Computed values

Formula	Space group	System	Method	Remark	Result
Ba₃W₂O₉ (barium tungsten oxide)	R-3c	holes	HSE06 with spin–orbit coupling	-	maximum power factor per unit relaxation time (PF/τ) at 300 K 6.4 ×10¹⁰ W/(m K² s); maximum power factor per unit relaxation time (PF/τ) at 600 K 7.6 ×10¹⁰ W/(m K² s); maximum power factor per unit relaxation time (PF/τ) at 900 K 7.2 ×10¹⁰ W/(m K² s)
In₂Te₂S	I4₁md	holes	HSE06 with spin–orbit coupling	-	highest power factor normalised by the relaxation time at 300 K with a Seebeck coefficient of magnitude no less than 100 microvolts per K 18 ×10¹⁰ W/(m K² s)
TiFe₄Si₃ (titanium iron silicide)	P4/mmm	holes	r2SCAN with spin–orbit coupling	The undoped crystal's own electrons and holes change the coefficient by 10 μV/K or more up to 10¹⁹ per cm³ at 300 K, up to 10²⁰ at 600 K and up to 10²⁰ at 900 K, and the second set's often at heavier doping and lower temperature too. Those values hang on the gap, and on giving electrons and holes the same relaxation time. HSE06 gives these bands a gap of 1.10 eV	maximum power factor per unit relaxation time (PF/τ) at 300 K 12 ×10¹⁰ W/(m K² s); maximum power factor per unit relaxation time (PF/τ) at 600 K 33 ×10¹⁰ W/(m K² s); maximum power factor per unit relaxation time (PF/τ) at 900 K 49 ×10¹⁰ W/(m K² s)
SnHPO3	Cc	electrons	HSE06 with spin–orbit coupling	-	maximum power factor per unit relaxation time (PF/τ) at 300 K 17 ×10¹⁰ W/(m K² s); maximum power factor per unit relaxation time (PF/τ) at 600 K 38 ×10¹⁰ W/(m K² s); maximum power factor per unit relaxation time (PF/τ) at 900 K 54 ×10¹⁰ W/(m K² s)
MgB₉N	R-3m	conduction electrons	r2SCAN with spin–orbit coupling	-	highest power factor normalised by the relaxation time at 600 K with a Seebeck coefficient of magnitude no less than 100 microvolts per K 29 ×10¹⁰ W/(m K² s)
Ca(OH)₂	P2₁/c	holes	r2SCAN with spin–orbit coupling	-	maximum power factor per unit relaxation time (PF/τ) at 300 K 25 ×10¹⁰ W/(m K² s); maximum power factor per unit relaxation time (PF/τ) at 600 K 39 ×10¹⁰ W/(m K² s); maximum power factor per unit relaxation time (PF/τ) at 900 K 42 ×10¹⁰ W/(m K² s)
Ba₆Y₂W₃O₁₈ (barium yttrium tungsten oxide)	R-3m	holes	r2SCAN with spin–orbit coupling	-	maximum power factor per unit relaxation time (PF/τ) at 300 K 22 ×10¹⁰ W/(m K² s); maximum power factor per unit relaxation time (PF/τ) at 600 K 32 ×10¹⁰ W/(m K² s); maximum power factor per unit relaxation time (PF/τ) at 900 K 34 ×10¹⁰ W/(m K² s)
La2O2(CO3)	Ama2	electrons	r2SCAN with spin–orbit coupling	-	maximum power factor per unit relaxation time (PF/τ) at 300 K 11 ×10¹⁰ W/(m K² s); maximum power factor per unit relaxation time (PF/τ) at 600 K 21 ×10¹⁰ W/(m K² s); maximum power factor per unit relaxation time (PF/τ) at 900 K 26 ×10¹⁰ W/(m K² s)
Ca₅Ge₃ (calcium germanide)	I4/mcm	conduction electrons	HSE06 with spin–orbit coupling	-	maximum power factor per unit relaxation time (PF/τ) at 300 K 2.0 ×10¹⁰ W/(m K² s); maximum power factor per unit relaxation time (PF/τ) at 600 K 7.2 ×10¹⁰ W/(m K² s); maximum power factor per unit relaxation time (PF/τ) at 900 K 14 ×10¹⁰ W/(m K² s)
Rb6AlSb3	P21/m	electrons	r2SCAN with spin–orbit coupling	The undoped crystal's own electrons and holes change the coefficient by 10 μV/K or more up to 10¹⁸ per cm³ at 900 K, and the second set's often at heavier doping and lower temperature too. Those values hang on the gap, and on giving electrons and holes the same relaxation time. r2SCAN usually makes a gap too narrow. HSE06 gives these bands a gap of 0.89 eV	highest power factor normalised by the relaxation time at 300 K with a Seebeck coefficient of magnitude no less than 100 microvolts per K 2.1 ×10¹⁰ W/(m K² s); highest power factor normalised by the relaxation time at 600 K with a Seebeck coefficient of magnitude no less than 100 microvolts per K 10 ×10¹⁰ W/(m K² s)
ZnSe (zinc selenide)	Fm-3m	holes	HSE06 with spin–orbit coupling	-	maximum power factor per unit relaxation time (PF/τ) at 300 K 59 ×10¹⁰ W/(m K² s); maximum power factor per unit relaxation time (PF/τ) at 600 K 120 ×10¹⁰ W/(m K² s); maximum power factor per unit relaxation time (PF/τ) at 900 K 140 ×10¹⁰ W/(m K² s)
Bi₆MoO₁₂ (bismuth molybdenum oxide)	R-3	conduction electrons	HSE06 with spin–orbit coupling	-	maximum power factor per unit relaxation time (PF/τ) at 300 K 13 ×10¹⁰ W/(m K² s); maximum power factor per unit relaxation time (PF/τ) at 600 K 27 ×10¹⁰ W/(m K² s); maximum power factor per unit relaxation time (PF/τ) at 900 K 34 ×10¹⁰ W/(m K² s)